Calculations on the Sr-Pb compound Sr2Pb [Pnma] with r²SCAN yield a hole effective mass along [100] of 0.11 mₑ, an effective mass of holes in the b direction of 1.6 mₑ and a hole mass parallel to the c-axis of 1.8 mₑ.
Calculations on La5IrGe2 (lanthanum iridium germanide) [Pbam] with r²SCAN yield a saturation magnetization of 0.041 T and a P(E_F) of -13 %.
With r²SCAN, we obtain for the Pd-Ag-Au compound PdAg12Au3 [P4/mmm] an ε_1 at 633 nm of -14 and an imaginary permittivity ε″ at 633 nm of 3.9.
With r²SCAN, we obtain for HoWC2 (holmium tungsten carbide) [Pnma] a mean Ho Bader volume of 13.3 Å^3, a mean W Bader volume of 12.8 Å^3 and a mean C Bader volume of 12.6 Å^3.
Calculations on C18H32Cl2N2O4 [P-1] with r2SCAN+rVV10 yield an electron DOS mass m_de of 20 mₑ, a N_C (300 K) of 2.2e+21 cm^-3, an energy separation to the next conduction band of 2.68 eV, a DOS effective mass m*_DOS (holes) of 18 mₑ, a N_V (300 K) of 1.9e+21 cm^-3 and an E(VB) − E(VB−1) of 0.73 eV.
Calculations on ordered Zr0.5Ti0.5O2 [P2_12_12] with r²SCAN yield a K/G of 2.55, a v_l of 8.01 km s⁻¹, a S-wave velocity V_S of 4.06 km s⁻¹, an average acoustic velocity of 4.56 km s⁻¹, a characteristic Debye temperature Θ of 603 K and a minimum lattice thermal conductivity κ_min of 1.8 W/(m·K).
With r2SCAN+U, we obtain for Fr2AgCoF6 (francium silver cobalt fluoride) [Immm] a magnitude of m_s(Co) with SOC of 3.12 Bohr magnetons.
Calculations on Ge3Si2O(PO4)6 [P-31c] with r²SCAN yield a C11 of 152 GPa, a C12 of 13.6 GPa, a C13 of 56.0 GPa, a C33 of 193 GPa, a C44 of 55.3 GPa and a C15 of -1.3 GPa.